a-In–Ga–Zn–O with cation ratio In:Ga:Zn = 1:2:1, O atom (bonded to 3 Ga; 3.48 Å from the defect) at interstitial H (charge -1; as H on metal; nearest metals Ga at 1.7 Å, Zn at 1.7 Å, Ga at 2.5 Å, Zn at 2.7 Å and Ga at 3.0 Å) | DFT-r2SCAN (remark: such values missed their lab check; a learned potential made the glass; usually not the lowest form at this charge; includes a lasting rearrangement of the glass) | quadrupole coupling C_Q of ¹⁷O: 5.22 MHz | field-gradient asymmetry η: 0.46
InGaZnO4 (amorphous, quench rate = 270 K/ps), O atom (bonded to 1 In, 1 Ga and 2 Zn at 1.94 to 2.28 Å), melt-quench model no. 7, without defects | DFT-r2SCAN (remark: such values missed their lab check; a learned potential made the glass) | quadrupole coupling C_Q of ¹⁷O: 2.43 MHz | field-gradient asymmetry η: 0.54
a-In–Ga–Zn–O with cation ratio In:Ga:Zn = 3:1:1, O atom (bonded to 2 In, 1 Ga and 1 Zn; 3.42 Å from the defect) at an O vacancy holding one H (charge +1; as H on metal; the missing O was bonded to 1 In and 3 Zn; nearest metals In at 2.0 Å, Zn at 2.1 Å, Zn at 2.2 Å, Zn at 2.7 Å and Zn at 3.2 Å) | DFT-r2SCAN (remark: such values missed their lab check; a learned potential made the glass) | quadrupole coupling C_Q of ¹⁷O: 2.68 MHz | field-gradient asymmetry η: 0.44
amorphous In-Ga-Zn oxide (In:Ga:Zn = 1:3:2), O atom (bonded to 2 Ga; 1.70 Å from the defect) at interstitial H (charge -1; as a hydroxyl; nearest metals Ga at 2.3 Å, Zn at 2.6 Å, Ga at 2.7 Å, Zn at 2.9 Å and Zn at 3.3 Å) | LAK on r2SCAN geometries (remark: such values missed their lab check; a learned potential made the glass; metals trap two of the electrons, and in HSE06 such forms are almost never as stable as charge +1) | quadrupole coupling C_Q of ¹⁷O: 3.89 MHz
a-In–Ga–Zn–O with cation ratio In:Ga:Zn = 5:1:3, O atom (bonded to 3 In and 1 Zn; 2.93 Å from the defect) at interstitial H (charge -1; as a hydroxyl; nearest metals Zn at 2.4 Å, In at 2.5 Å, In at 2.6 Å, In at 2.9 Å and In at 3.1 Å) | LAK on r2SCAN geometries (remark: such values missed their lab check; a learned potential made the glass; it may ionize in a larger cell; metals trap two of the electrons, and in HSE06 such forms are almost never as stable as charge +1; includes a lasting rearrangement of the glass; the sign means little, as η is near 1) | quadrupole coupling C_Q of ¹⁷O: 1.00 MHz
a-In–Ga–Zn–O with cation ratio In:Ga:Zn = 2:3:1, O atom (bonded to 1 In, 1 Ga and 1 Zn; 3.79 Å from the defect) at an O vacancy holding one H (charge -1; as H on metal; the missing O was bonded to 2 In, 1 Ga and 1 Zn; nearest metals In at 1.5 Å, In at 1.8 Å, In at 2.6 Å, In at 2.8 Å and Ga at 3.4 Å) | HSE06 on r2SCAN geometries (remark: such values missed their lab check; a learned potential made the glass; metals trap two of the electrons, and in HSE06 such forms are almost never as stable as charge +1) | quadrupole coupling C_Q of ¹⁷O: -5.07 MHz
amorphous In-Zn-O with In:Zn = 1:1, O atom (bonded to 3 In and 1 Zn; 2.63 Å from the defect) at an O vacancy holding two H (charge +2; as one H on metal and a hydroxyl; the missing O was bonded to 4 In; nearest metals In at 1.9 Å, In at 2.2 Å, In at 2.3 Å, In at 2.3 Å and Zn at 3.5 Å) | LAK on r2SCAN geometries (remark: such values missed their lab check; a learned potential made the glass; the sign means little, as η is near 1) | quadrupole coupling C_Q of ¹⁷O: -1.15 MHz
a-In–Ga–Zn–O with cation ratio In:Ga:Zn = 2:1:1, O atom (bonded to 1 In and 2 Zn; to 2 In and 2 Zn without the defect; 3.31 Å from the defect) at an O vacancy (charge +2; the missing O was bonded to 3 In; nearest metals In at 2.2 Å, In at 2.5 Å, Ga at 2.7 Å, Zn at 2.7 Å and Zn at 2.8 Å) | DFT-r2SCAN (remark: such values missed their lab check; a learned potential made the glass; includes a lasting rearrangement of the glass) | quadrupole coupling C_Q of ¹⁷O: 5.57 MHz | field-gradient asymmetry η: 0.38
a-In–Ga–Zn–O with cation ratio In:Ga:Zn = 4:2:3, O atom (bonded to 3 In and 1 Ga; 3.86 Å from the defect) at interstitial H (charge -1; as H on metal; nearest metals In at 1.8 Å, In at 2.2 Å, Zn at 2.4 Å, In at 2.5 Å and In at 3.1 Å) | DFT-r2SCAN (remark: such values missed their lab check; a learned potential made the glass; usually not the lowest form at this charge) | quadrupole coupling C_Q of ¹⁷O: 1.49 MHz | field-gradient asymmetry η: 0.85
amorphous In-Ga-O with In:Ga = 1:1, O atom (neighbours Ga at 1.90 Å (which has 4 O), Ga at 2.01 Å (5 O), Ga at 2.08 Å (6 O), In at 2.25 Å (6 O); 3.87 Å from the defect) at interstitial H (charge -1; as H on metal; nearest metals In at 1.9 Å, In at 2.3 Å, In at 2.7 Å, In at 3.2 Å and Ga at 3.4 Å) | HSE06 on r2SCAN geometries (remark: such values missed their lab check; a learned potential made the glass; usually not the lowest form at this charge; the sign means little, as η is near 1) | quadrupole coupling C_Q of ¹⁷O: 2.81 MHz | field-gradient asymmetry η: 0.93
amorphous In-Zn-O with In:Zn = 1:5, O atom (bonded to 1 In and 3 Zn at 1.96 to 2.22 Å), melt-quench model no. 1, without defects | r2SCAN with semicore states (remark: such values missed their lab check; a learned potential made the glass) | quadrupole coupling C_Q of ¹⁷O: 1.33 MHz
amorphous In-Ga-Zn oxide (In:Ga:Zn = 1:4:1), O atom (bonded to 3 Ga; 3.21 Å from the defect) at interstitial H (charge -1; as H on metal; nearest metals Ga at 1.6 Å, Ga at 2.2 Å, Ga at 3.2 Å, Ga at 3.3 Å and In at 3.4 Å) | DFT-r2SCAN (remark: such values missed their lab check; a learned potential made the glass; usually not the lowest form at this charge; includes a lasting rearrangement of the glass) | quadrupole coupling C_Q of ¹⁷O: 5.42 MHz | field-gradient asymmetry η: 0.29